Task: estimate the optPBE-vdW result for intermetallic Pt₂PdNi₆ (100) in P4₂/mnm, No. 136 (film 11.5 angstroms in thickness).
Answer: net spin moment 0.58 Bohr magnetons per atom

Task: estimate the HSE06 result for a (001) slab of Rb₂CoF₄ (rubidium cobalt fluoride) in I4/mmm, No. 139 (film 6.8 angstroms in thickness).
Answer: net spin moment 0.43 Bohr magnetons per atom

Q: What does PBEsol give for Fe₂Rh₈Zn₂Sn₃Pb in I4/mmm, No. 139?
A: The net spin moment is 0.50 Bohr magnetons per atom.

Task: estimate the r2SCAN+rVV10 result for the (100) surface of La2FeAlO6 in I4/m (5.4 Å film) (remark: not the ground state).
Answer: net spin moment 0.50 Bohr magnetons per atom

Q: What does vdW-DF2 give for CrGaSe₃ (chromium gallium selenide) in Cmc2₁, No. 36?
A: The net spin moment is 0.60 Bohr magnetons per atom.

Q: What does LDA give for an atomically thin sheet of OsO₂Cl₂ in I4/mmm, No. 139 (1-layer-thick film) (remark: doubtful)?
A: The net spin moment is 0.00 Bohr magnetons per atom.

Q: What does r2SCAN give for Fe8Co2Si in C2/m?
A: The net spin moment is 2.14 Bohr magnetons per atom.

Task: estimate the HISS result for a (100) slab of intermetallic Rh₆CoPt₂ (around 11 Å in thickness, indices relative to the ordered structure's axes, outermost Rh exchanged for Ru).
Answer: net spin moment 1.13 Bohr magnetons per atom

Q: What does PBEsol give for intermetallic AgRh₅Co₆Al₄ in Cm, No. 8?
A: The net spin moment is 0.67 Bohr magnetons per atom.

Task: estimate the HSE06 result for a (100) slab of EuC₂ (europium carbide) in I4/mmm, No. 139 (film 5.7 angstroms in thickness).
Answer: net spin moment 2.32 Bohr magnetons per atom

Q: What does r2SCAN+rVV10 give for Fe4Pt5 in I4/mmm?
A: The net spin moment is 1.66 Bohr magnetons per atom.

Task: estimate the LDA result for the (11-20) surface of Co2PdNi4 in R-3m (6.3 Å film).
Answer: net spin moment 0.96 Bohr magnetons per atom